Q: What does r2SCAN give for the (001) surface plane of MnFe3Ni2 (C2/m, #12) (15.6 Å film)?
A: The net magnetic moment is 2.20 μB per atom.

Q: What does WC give for CuAgHgSnTe4 (C2) (remark: doubtful: it includes the strain energy of another functional's geometry)?
A: The energy of mixing from Cu2HgSnTe4 and Ag2HgSnTe4 in the I-42m structure is -2.040 meV/atom.